Simulation summary

hexagonal Zr5AlSb3 (space group P6_3/mcm, No. 193), r2SCAN structure by r2SCAN + Boltzmann transport with a constant mean free path (remark: this method missed its lab check; the bands' parts of the mean Hall coefficient nearly cancel, so unequal scattering could change even its sign) -> ordinary Hall coefficient R0 at 295 K in a weak field parallel to a (negative for electron-like carriers) 4.91 ×10⁻¹⁰ m³/C, ordinary part of the weak-field Hall coefficient at 295 K for H//c (RH < 0 if electron-like) -10.7 ×10⁻¹⁰ m³/C, orientation-averaged normal Hall coefficient at 295 K (low field, negative for n-type conduction) -0.298 ×10⁻¹⁰ m³/C
reaction 5 Rh(acac)3(g) + 3 SiHCl3(g) + 21/2 H2(g) → Rh5Si3(s) + 15 CH3CCH(g) + 15 CH2CO(g) + 9 HCl(g) + 15 H2O(g), acac: acetylacetonate by optB88-vdW//rev-vdW-DF2 (remark: this method missed its lab check, putting depositions too far uphill) -> electronic energy change of the reaction, ΔE 49.23 eV, ΔG at 200 °C with each gas at 1 bar 16.67 eV, ΔG at 300 °C with each gas at 1 bar 10.39 eV, ΔG at 400 °C with each gas at 1 bar 4.19 eV
gas-phase reaction BMe2(O2CH) → BMe2 + O2CH by ωB97M-V//PBE0-D3(BJ) (remark: not checked against measurements) -> bond strength as the dissociation enthalpy at T = 298 K 563.1 kJ mol⁻¹, reaction Gibbs free energy at 298 K and 1 bar 501 kJ mol⁻¹, reaction Gibbs free energy at 500 K and 1 bar 459 kJ mol⁻¹, reaction Gibbs free energy at 700 K and 1 bar 418 kJ mol⁻¹
single gas-phase pair of neutral Be and Si atoms, lowest electronic state found, spin-unrestricted by scalar-relativistic Hartree-Fock (remark: unlike r2SCAN's) -> net number of unpaired electrons at 0.6 Å 2, net number of unpaired electrons at 1.1 Å 2, net number of unpaired electrons at 1.5 Å 4, net number of unpaired electrons at 1.6 Å 4